Within HSE06 at r2SCAN's lattice, the complex formed by an O vacancy defect and La-site Si in hexagonal lanthanum oxide (charge +2, at a 6-fold site of O, C1 but nearly Cs symmetry, local vibrational mode: the 3rd highest of 4, mostly of atoms other than the defect's Si) (remark: its lab check passed, but had no case like this) is found to have a vibrational frequency in the harmonic approximation of 807 cm^-1.
Within ωB97M-V//ωB97X-D3(BJ), gaseous MnCp(CO)(SMe2)⁺ (cation of: carbonyl(cyclopentadienyl)(dimethyl sulfide)manganese) (remark: a ground state's spin is unsure) is found to have a 2S+1 (ground state) of 6.
Within r2SCAN meta-GGA, an O atom (bonded to 1 In and 2 Ga at 1.82 to 2.32 Å) in amorphous multicomponent oxide with In, Ga and Zn cations in a mole ratio of 2:3:1 (defect-free, melt-quenched sample 5) (remark: such values missed their lab check; a learned potential made the glass) is found to have a ¹⁷O C_Q of 5.63 MHz and a quadrupolar asymmetry parameter η_Q of 0.56.
Within r2SCAN+rVV10 on rescaled rev-vdW-DF2 geometries, one substitutional tin atom on the molybdenum sublattice 0.1 Å beneath the Mo/Si-terminated (110) facet of tetragonal-phase MoSi2 (off-site relaxation of Sn) (remark: the same calculation in rev-vdW-DF2 missed its lab check on pure metals) is found to have a substitution energy referenced to solid α-Sn and solid Mo of 1.69 eV and a segregation energy E_seg with respect to the same type of site at a depth of 4.6 Å (negative if this site is favoured) of -4.39 eV.
Within r2SCAN molecular dynamics, one impact of a neutral 35 eV Ar atom on GaN(0001) with an Cl to top-Ga ratio of 3:4 (incident along the normal, aimed at a point 0.1 Å from the middle of the widest gap between the top atoms, trajectory axis 0.89 Å from Ga sitting 0.1 Å below the top and 0.96 Å from N sitting 0.7 Å below the top, slab temperature 0 K, depth below the host's uppermost atom (above it counts as negative)) (remark: one trajectory, not a mean) is found to have a slab KE at t = 1 fs of 0.00 eV, a slab KE at t = 6 fs of 0.00 eV, a slab KE at t = 11 fs of 0.00 eV, a slab KE at t = 16.1 fs of 0.07 eV, a slab KE at t = 21.5 fs of 0.50 eV and a slab KE at t = 27 fs of 1.61 eV.
The complex formed by the O self-interstitial and Ga-site Zr in beta-gallium oxide (charge +1, on the Ga site with 6 O at 1.94 to 2.07 Å and the O site with 3 Ga at 1.84 to 1.94 Å, atom: Ga with 5 O at 1.82 to 2.05 Å, 2.1 Å from the defect) was studied in r2SCAN meta-GGA, where its ground-state Bader charge of Ga equals 1.96 e and its defect-induced change in the Bader charge on gallium equals 0.05 e.
Within HSE06 ΔSCF, a Hf atom (bonded to 5 O at 1.99 to 2.15 Å; 2.0 Å from the defect's centre; 0.6 Å into the amorphous HfO2 from the interface) at an O vacancy (charge 0; 2.0 Å into the amorphous HfO2 from the interface) in a stack of amorphous HfO2/amorphous InGa3Zn2O8 heterostructure (remark: atoms' shifts narrowly missed their lab check; one small model of the interface; this charge may be bound only by the small cell; the frozen core made Hf's shifts 21% too large in test molecules) is found to have an E_B(Hf 4f, with defect) − E_B(Hf 4f, same atom without defect) of -0.89 eV.
A Ga atom (bonded to 4 O at 1.81 to 1.89 Å) in amorphous multicomponent oxide with In, Ga and Zn cations in a mole ratio of 3:2:1 (defect-free, melt-quenched sample 8) was studied in HSE06 on r2SCAN geometries (remark: such values missed their lab check; a learned potential made the glass), where its ⁷¹Ga NMR quadrupolar coupling parameter C_Q equals 15.0 MHz.
An O atom (in C4H10AlO3; bonded to 2 O) of the adsorbed product of the step O-AlEt2* + O3 → O-AlEt(CH2CH2-OOOH)* (earlier: AlEt3 monomer binds at O-H and loses Et as C2H6) on α-cristobalite SiO2 (101) with silanol number α_OH = 4.9 nm⁻² (single silanols) (adsorbed at a surface density of 0.61 × 10¹⁴ per cm²) was studied in PBEsol ΔSCF on r2SCAN+rVV10 geometries (remark: not checked against measurements; the product may have lower forms; less sure, as electrons probably drifted into a level that the hole pulls down), where its oxygen 1s core-level binding-energy shift relative to O bonded to 2 O in gaseous O3 equals -7.24 eV.
V_O in a-SnO2 (mean of the values at the individual sites) was studied in HSE06 (relaxed in HSE06) (remark: a learned potential made the glass; not checked against measurements; the RPA puts such levels lower in energy; some of its traps are shallow in r2SCAN, and may ionise in a larger cell; at some sites another trap is over 1 eV lower), where its (0/2+) transition level below the conduction band equals -0.70 eV, its (+2/0) charge transition level below the conduction band minimum, after any downhill hop in each charge state equals -0.80 eV and its +2/0 transition level below the conduction band, with both charges kept at one site equals -0.37 eV.
The complex formed by Zr-site Y and Zr-site Al in monoclinic zirconia (space group P21/c, no. 14) (charge -1, spin 1/2, about C1 symmetry, nucleus: Al with 6 O at 1.86 to 2.12 Å, part of the defect, 1.89 Å from the atom with the most spin) was studied in HSE06 hybrid DFT (remark: this charge is never the stable one; the isotropic part lacks core polarization), where its aluminum-27 A-tensor principal value closest to zero equals -12.2 MHz, its ²⁷Al principal hyperfine constant A_ii (middle in magnitude) equals -14.4 MHz and its ²⁷Al principal hyperfine constant A_ii (largest in magnitude) equals -15.0 MHz.
Within HSE06 on r2SCAN geometries, a Ga atom (bonded to 4 O; 3.36 Å from the defect) at an O vacancy holding one H (charge -1; as H on metal; the missing O was bonded to 1 Ga and 3 Zn; nearest metals Zn at 1.7 Å, Ga at 1.8 Å, Zn at 2.1 Å, Zn at 2.1 Å and Ga at 3.4 Å) in amorphous multicomponent oxide with In, Ga and Zn cations in a mole ratio of 1:3:6 (remark: such values missed their lab check; a learned potential made the glass; it may ionize in a larger cell; metals trap two of the electrons, and in HSE06 such forms are almost never as stable as charge +1) is found to have a ⁷¹Ga NMR quadrupolar coupling parameter C_Q of 6.3 MHz.